Computed values

gaseous GeCl3(dmp), dmp: 3-dimethylaminopropyl by PBE0-D3(BJ) -> shortest Ge-Cl distance, centre to ligand 2.140 angstrom, longest Ge-Cl bond length, centre to ligand 2.175 angstrom, Ge-L bond length (L bound through C) 1.944 angstrom, Ge-L bond length (L bound through N) 2.891 angstrom, IAO charge on the central Ge 1.01 e, central-atom Ge charge from Bader charge analysis 1.84 e
gaseous GeCl2(OiPr)⁺, singlet, cation of: dichloro(isopropoxo)germanium by ωB97X-D3(BJ) (remark: the ion is at best metastable) -> minimum Ge–Cl distance between central atom and ligand 2.042 angstrom, center-to-ligand d_max(Ge–Cl) 2.052 angstrom, Ge-O internuclear distance 1.680 angstrom, θ(Cl–Ge–Cl) 118 deg, min ∠Cl-Ge-O 116 deg, ∠(Cl–Ge–O)_max 127 deg
gaseous GeCl2(SMe2)⁻, doublet, in loosely held pieces, anion of: dichloro(dimethyl sulfide)germanium by ωB97X-D3(BJ) -> distance between the closest pair of germanium and chlorine atoms 2.317 angstrom, Ge-S internuclear distance 5.340 angstrom
gaseous GeCl3(OiPr)⁺, doublet, cation of: trichloro(isopropoxy)germane by ωB97X-D3(BJ) (remark: the ion is at best metastable) -> minimum Ge–Cl distance between central atom and ligand 2.075 angstrom, center-to-ligand d_max(Ge–Cl) 2.086 angstrom, Ge-O internuclear distance 1.889 angstrom, minimum bond angle θ(Cl–Ge–Cl) 114 deg, maximum bond angle θ(Cl-Ge-Cl) 116 deg, min ∠Cl-Ge-O 102 deg
gaseous GeCl2(SMe2) by PBE0-D3(BJ) -> shortest Ge-Cl distance, centre to ligand 2.237 angstrom, longest Ge-Cl bond length, centre to ligand 2.251 angstrom, Ge-L bond length (L bound through S) 2.576 angstrom, IAO charge on the central Ge 0.45 e, central-atom Ge charge from Bader charge analysis 1.06 e
gaseous GeCl4(NH2Me) by PBE0-D3(BJ) -> shortest Ge-Cl distance, centre to ligand 2.164 angstrom, longest Ge-Cl bond length, centre to ligand 2.184 angstrom, Ge-L bond length (L bound through N) 2.199 angstrom, IAO charge on the central Ge 1.02 e, central-atom Ge charge from Bader charge analysis 2.01 e
gaseous GeCl3(NC4H8), name: trichloro(pyrrolidino)germane by ωB97X-D3(BJ) -> minimum Ge–Cl distance between central atom and ligand 2.118 angstrom, center-to-ligand d_max(Ge–Cl) 2.137 angstrom, Ge-N internuclear distance 1.793 angstrom, minimum bond angle θ(Cl–Ge–Cl) 107 deg, maximum bond angle θ(Cl-Ge-Cl) 110 deg, min ∠Cl-Ge-N 110 deg
gaseous GeCl4(py)⁺, doublet, in loosely held pieces, cation of: tetrachloro(pyridine)germanium by ωB97X-D3(BJ) (remark: DFT may falsely share the charge between the ion's pieces) -> distance between the closest pair of germanium and chlorine atoms 2.079 angstrom, Ge-N internuclear distance 3.427 angstrom
gaseous GeCl4(NHMe2)⁻, doublet, anion of: tetrachloro(dimethylamine)germanium by ωB97X-D3(BJ) -> minimum Ge–Cl distance between central atom and ligand 2.224 angstrom, center-to-ligand d_max(Ge–Cl) 2.430 angstrom, Ge-N internuclear distance 2.433 angstrom, minimum bond angle θ(Cl–Ge–Cl) 97 deg, maximum bond angle θ(Cl-Ge-Cl) 156 deg, min ∠Cl-Ge-N 79 deg
gaseous GeCl3(O2CH)⁻, doublet, anion of: trichloro(formato)germane by ωB97X-D3(BJ) -> minimum Ge–Cl distance between central atom and ligand 2.211 angstrom, center-to-ligand d_max(Ge–Cl) 2.336 angstrom, minimum Ge–O distance between central atom and ligand 1.875 angstrom, center-to-ligand d_max(Ge–O) 2.931 angstrom, minimum bond angle θ(Cl–Ge–Cl) 100 deg, maximum bond angle θ(Cl-Ge-Cl) 157 deg
gaseous GeCl3(NiPr2), name: trichloro(diisopropylamino)germane by ωB97X-D3(BJ) -> minimum Ge–Cl distance between central atom and ligand 2.128 angstrom, center-to-ligand d_max(Ge–Cl) 2.141 angstrom, Ge-N internuclear distance 1.789 angstrom, minimum bond angle θ(Cl–Ge–Cl) 105 deg, maximum bond angle θ(Cl-Ge-Cl) 107 deg, min ∠Cl-Ge-N 110 deg
gaseous GeCl3(dmp)⁺, doublet, cation of: trichloro(3-dimethylaminopropyl)germane by ωB97X-D3(BJ) -> minimum Ge–Cl distance between central atom and ligand 2.100 angstrom, center-to-ligand d_max(Ge–Cl) 2.143 angstrom, center–ligand internuclear distance R(Ge–C) 1.939 angstrom, Ge-N internuclear distance 3.673 angstrom, min ∠C-Ge-Cl 110 deg, ∠(C–Ge–Cl)_max 112 deg
gaseous GeCl3(OCH2CF3)⁻, doublet, anion of: trichloro(2,2,2-trifluoroethoxy)germane by ωB97X-D3(BJ) -> minimum Ge–Cl distance between central atom and ligand 2.234 angstrom, center-to-ligand d_max(Ge–Cl) 2.376 angstrom, Ge-O internuclear distance 1.810 angstrom, minimum bond angle θ(Cl–Ge–Cl) 101 deg, maximum bond angle θ(Cl-Ge-Cl) 151 deg, min ∠Cl-Ge-O 94 deg